Computed values

* Na5Co2F12 (sodium cobalt fluoride) in P-1: r2SCAN+U computed band-gap energy 0.8 eV
* chromium monosulfide in I4/mmm: r2SCAN+rVV10 computed band-gap energy 0.0 eV
* TlVI3 (thallium vanadium iodide) in P6_3/mmc: r2SCAN+rVV10 computed band-gap energy 1.6 eV
* Al3O4F in R-3: HSE computed band-gap energy 8.3 eV
* BaPbAu2Cl4F2 in Cmm2: HSE computed band-gap energy 3.1 eV
* K2PdCl6 in P21/c: GGA-PBE computed band-gap energy 1.4 eV
* Li9Zr2N6 in C2: r²SCAN computed band-gap energy 0.0 eV
* RbCaAgTe2 (rubidium calcium silver telluride) in I-4m2: HSEsol computed band-gap energy 2.3 eV
* Li4InF7 in F-43m: HSE computed band-gap energy 8.1 eV
* LuHSe in P-6m2: HSE computed band-gap energy 2.2 eV
* Sr2FeRhO6 (strontium iron rhodium oxide) in R-3m: r²SCAN computed band-gap energy 0.0 eV
* TlSbSe2 in P2_1/m: GGA-PBE computed band-gap energy 0.6 eV; vs experimental value: TlSbSe2 (monoclinic, P21): band gap 0.82 eV (single crystal)
* HfBrCl2 in Amm2: HSE computed band-gap energy 0.7 eV
* 1T-lithium titanium disulfide in P-3m1: HSE computed band-gap energy 0.9 eV
* CsGaTe2 (cesium gallium telluride) in C2/c: HSE computed band-gap energy 2.1 eV
* PrZn3As3 (praseodymium zinc arsenide) in P6_3/mmc: GGA-PBE (remark: 4f levels left out) computed band-gap energy 0.0 eV
* Rb2Cd2O3 (rubidium cadmium oxide) in P2_1/c: DD-r2SCANH with spin-orbit coupling computed band-gap energy 2.8 eV
* MnCoB4 (manganese cobalt boride) in Pbam: r²SCAN computed band-gap energy 0.0 eV
* lanthanum gallium oxide in I4/mcm: HSE computed band-gap energy 4.9 eV; vs experimental value: LaGaO3 (orthorhombic perovskite, Pnma): band gap 4.4 eV
* KBaBiCl6 (potassium barium bismuth chloride) in Pc: HSE computed band-gap energy 4.7 eV
* NaLaO2 in I41/amd: r2SCAN+rVV10 computed band-gap energy 3.8 eV
* LiMgMn2Te4 (lithium magnesium manganese telluride) in I-4: r2SCANh computed band-gap energy 0.0 eV
* CaTi2N2Cl4 in C2/m: HSE computed band-gap energy 3.1 eV
* intermetallic PdAu in I4_1/amd: r²SCAN computed band-gap energy 0.0 eV